First-principles data

GGA-PBEsol predicts that Pb3S2Se (C2/m, no. 12) has an a of 18.40 Å, a b lattice parameter of 4.221 Å, a lattice constant c of 8.442 Å and a conventional-cell β of 103.3 degrees.
GGA-PBE gives Mo_In in Sc2InAlO6 (R3, no. 146) (substituted fraction x = 1/4) an a of 5.271 Å, a lattice constant c of 14.12 Å, a mean distance between the dopant and its 6 nearest neighbours of 2.139 Å and a lattice volume change on a per-atom basis of -0.854 %.
GGA-PBEsol predicts that Cd_Mn in MnTe (P-3m1, no. 164) (substituted fraction x = 1/18) has an a of 4.028 Å, a lattice constant c of 6.287 Å, a mean distance between the dopant and its 8 nearest neighbours of 2.971 Å and a lattice volume change on a per-atom basis of 2.818 %.
GGA-PBE predicts that Al_Zn (site 2 of 2) in MgZn3O4 (I-42m, no. 121) (substituted fraction x = 1/12) has an a of 4.623 Å, a lattice constant c of 9.213 Å, a mean distance between the dopant and its 4 nearest neighbours of 1.815 Å and a lattice volume change on a per-atom basis of -0.169 %.
GGA-PBEsol predicts that W6Re (P-1, no. 2) has an a of 2.729 Å, a b lattice parameter of 4.441 Å and a lattice constant c of 9.288 Å.
When MgGeO3 (ilmenite, R-3) is measured, the density is 4.97 g/cm³. GGA-PBE predicts that MgGeO3 (C2/m, no. 12) has an a of 12.88 Å, a b lattice parameter of 3.067 Å, a lattice constant c of 5.845 Å, a ρ_calc of 4.257 g/cm3, a mean distance to the closest neighbouring atom of 1.820 Å and a conventional-cell β of 101.6 degrees.
GGA-PBEsol predicts that TaMo (Cmmm, no. 65) has an a of 3.200 Å, a b lattice parameter of 4.604 Å, a lattice constant c of 4.441 Å, a ρ_calc of 14.05 g/cm3, a mean distance to the closest neighbouring atom of 2.737 Å and a minimum nearest-neighbour distance of 2.737 Å.
In the lab, KNiF3 (Pm-3m) shows a = 4.011 Å (cubic, single crystal, 295.6 K, X-ray Bond technique). GGA-PBEsol predicts that perovskite KNiF3 (Pm-3m) has an a of 3.976 Å.
GGA-PBEsol gives RuGe2 (Fm-3m) an a of 5.859 Å, a ρ_calc of 8.134 g/cm3, a mean distance to the closest neighbouring atom of 2.537 Å and a minimum nearest-neighbour distance of 2.537 Å.
GGA-PBEsol gives a free-standing 2D crystal of Bi3SbS6 an a of 3.951 Å, a b lattice parameter of 6.866 Å, a mean distance to the closest neighbouring atom of 2.707 Å, a z_max − z_min of the atomic positions of 6.579 Å and a mean bond length at the S site for 3-fold coordination of 2.769 Å.
GGA-PBEsol predicts that a free-standing 2D crystal of InSb3Te6 has an a of 4.230 Å, a b lattice parameter of 7.267 Å and a z_max − z_min of the atomic positions of 7.284 Å.
When Si3N4 (Fd-3m) is measured, a = 7.738 Å (spinel-type high-pressure modification). GGA-PBE gives gamma-Si3N4 (Fd-3m) an a of 7.788 Å.